When a surface Al atom (bonded to 9 Al, and to Ni of the adsorbate; 0.1 Å above the adsorbate-free surface's top heavy atom; one of 3 alike) beside the adsorbed product of the step Ni(CO)4 → Ni(CO)3* + CO* on bare Al(111) (coverage 0.91 per nm²) is calculated with r2SCAN ΔSCF on r2SCAN+rVV10 geometries (remark: its lab check passed, but had no case like this; the product may have lower forms), the Al 2p3/2 BE (vs. E_F, one-point calibration to experiment) is 72.81 eV, the XPS chemical shift of Al 2p3/2 from the substrate component is 0.16 eV, the Al 2p3/2 BE shift from the substrate line (initial-state part only) is 0.19 eV and the Al 2p3/2 core-level shift from the substrate line (final-state part only) is -0.03 eV.
When a surface Al atom (bonded to 3 O, and to Cl of the adsorbate; 0.4 Å above the adsorbate-free surface's top heavy atom; Al-O 1.72 to 1.75 Å, Al-adsorbate Cl 2.28 Å; one of 3 alike) beside the adsorbed product of the step SiCl3* → SiCl2* + Cl* (earlier: Si2Cl6 dissociates at its bond to SiCl3; SiCl3 = trichlorosilyl) on clean α-Al2O3(0001) surface (surface concentration Γ = 0.73 nm⁻²) is calculated with r2SCAN ΔSCF on r2SCAN+rVV10 geometries (remark: its lab check passed, but had no case like this; its calibration, in a metal, may not carry over; the product may have lower forms), the binding energy E_b of the aluminum 2p3/2 level with respect to the vacuum level of the surface without adsorbates (calibrated to one measured line) is 78.45 eV.
When an Al atom (bonded to 2 C and Cl, and to O of the surface) of intact adsorbed AlMe2Cl on AlN(10-10) with coadsorbed OH and H, one on each first-layer Al and N atom, respectively (surface concentration Γ = 1.08 nm⁻²) is calculated with HSE06 ΔSCF on r2SCAN+rVV10 geometries (remark: its lab check passed, but had no case like this; the surface is metastable, as it has a lower form; its calibration, in a metal, may not carry over), the binding energy E_b of the aluminum 2p3/2 level with respect to the vacuum level of the surface without adsorbates (calibrated to one measured line) is 77.89 eV.